First-principles data

At the r2SCAN level, amorphous Zr68Ta32 oxide (remark: a learned potential made the glass) shows an ε(0) of 22.9. According to r2SCAN, amorphous Al$_{0.67}$Ba$_{0.33}$O$_x$ (remark: a learned potential made the glass) has an ε(0) of 10.7. According to r2SCAN, amorphous TiGeZrO$_x$ (Ti:Ge:Zr = 62:33:5) (remark: a learned potential made the glass) has an ε(0) of 16.2. According to r2SCAN, amorphous Si$_{0.63}$Zn$_{0.19}$Ti$_{0.18}$O$_x$ (remark: a learned potential made the glass) has an ε(0) of 6.30. At the r2SCAN level, amorphous Sn$_{0.67}$In$_{0.22}$Si$_{0.11}$O$_x$ (remark: a learned potential made the glass) shows an ε(0) of 13.5. According to r2SCAN, amorphous indium tin oxide (Sn/(In+Sn) = 0.44) (remark: a learned potential made the glass) has an ε(0) of 15.1. At the r2SCAN level, amorphous AlHfBaOxNy (Al:Hf:Ba = 84:11:5, O:N = 87:13) (remark: a learned potential made the glass) shows an ε(0) of 10.2. At the r2SCAN level, amorphous Si$_{0.54}$Al$_{0.34}$P$_{0.12}$O$_x$ (remark: a learned potential made the glass) shows an ε(0) of 4.75. At the r2SCAN level, amorphous Ge25Se75 (remark: a learned potential made the glass) shows an ε(0) of 8.15. At the r2SCAN level, amorphous Sn$_{0.75}$Zr$_{0.11}$In$_{0.09}$Zn$_{0.05}$O$_x$ (remark: a learned potential made the glass) shows an ε(0) of 14.7. At the r2SCAN level, amorphous Sn$_{0.37}$Zn$_{0.34}$Ga$_{0.29}$O$_x$ (remark: a learned potential made the glass) shows an ε(0) of 15.0. At the r2SCAN level, amorphous Si$_{0.79}$Al$_{0.21}$O$_x$ (remark: a learned potential made the glass) shows an ε(0) of 4.27.